Computed values

## MgLu$_2$SnO$_6$ (magnesium lutetium tin oxide) (R$\bar{3}$)
LDA results
ΔH$_f$: -3.06 eV per atom

## Rb2Sb2SSe3 (P1)
r2SCAN results
ΔH$_f$: -0.83 eV per atom

## Y2RuSi (Amm2)
PET-OMAD-S (machine-learned potential) results
ΔH$_f$: -0.64 eV per atom

## SnGeSi$_4$ (P3m1)
rMS-RPBEl results
ΔH$_f$: 0.12 eV per atom

## NbMoVCrC2 (P4mm)
HSE06 results
ΔH$_f$: -0.15 eV per atom

## Pt-Ag-Li-Au compound Pt$_4$Ag$_6$LiAu (I4/mmm)
TM results
remark: doubtful: it includes the strain energy of another functional's geometry
ΔH$_f$: -0.04 eV per atom

## MgNaN (magnesium sodium nitride) (Ama2)
vdW-DF3-opt1 results
ΔH$_f$: -0.09 eV per atom

## NiPd$_2$Cu$_3$P$_6$ (nickel palladium copper phosphide) (R$\bar{3}$)
PET-OMat-S (machine-learned potential) results
ΔH$_f$: -0.12 eV per atom

## TaW (P4/nmm)
RPA@r²SCAN results
ΔH$_f$: -0.06 eV per atom

## CsNaHgSe$_2$ (cesium sodium mercury selenide) (I$\bar{4}$m2)
PET-OMat-S+D3(BJ) (machine-learned potential) results
ΔH$_f$: -0.85 eV per atom

## SnPb$_3$Se$_3$Te (R3m)
PBEsol results
ΔH$_f$: -0.34 eV per atom

## CsZnBiF$_6$ (cesium zinc bismuth fluoride) (P312)
r²SCAN+SOC results
ΔH$_f$: -2.59 eV per atom

## RbCs$_5$P$_2$ (rubidium cesium phosphide) (P3m1)
PET-OMat-S (machine-learned potential) results
ΔH$_f$: -0.15 eV per atom

## ZrNbCSn (P$\bar{3}$m1)
r²SCAN+D3(BJ)-ATM results
ΔH$_f$: -0.73 eV per atom

## Y-Ni-Mn compound YNi$_3$Mn$_2$ (P6/mmm)
PBEsol results
ΔH$_f$: -0.15 eV per atom

## Cs$_2$CaCdBr$_6$ (cesium calcium cadmium bromide) (Fm$\bar{3}$m)
mBEEF results
ΔH$_f$: -1.91 eV per atom

## Ba$_3$SSe$_2$ (Immm)
LDA results
ΔH$_f$: -2.11 eV per atom

## Ba$_4$RhAsBr$_2$ (P2/m)
r²SCAN+D3(BJ) results
ΔH$_f$: -1.58 eV per atom

## CuSn2GaO4 (C2/m)
HSE06 results
ΔH$_f$: -1.24 eV per atom

## Cu-In compound Cu$_2$In$_3$ (P$\bar{3}$m1)
PBEsol+D3(BJ) results
ΔH$_f$: 0.03 eV per atom

## K$_3$TaS$_2$Se$_2$ (Fmm2)
r²SCAN+D3(BJ) results
remark: doubtful: it includes the strain energy of another functional's geometry
ΔH$_f$: -1.43 eV per atom

## SrLa$_2$TiO$_6$ (strontium lanthanum titanium oxide) (C2/m)
r2SCAN results
ΔH$_f$: -3.51 eV per atom

## Bi$_4$S$_5$Te (C2/m)
PET-OMAD-S (machine-learned potential) results
ΔH$_f$: -0.27 eV per atom

## BaSbAuTe3 (P21/m)
LDA results
remark: doubtful: it includes the strain energy of another functional's geometry
ΔH$_f$: -0.62 eV per atom